Computed values

ordered Mo₀.₅W₀.₅Te₂ [Pmm2] | rev-vdW-DF2 | mean atomic volume 29 Å³ per atom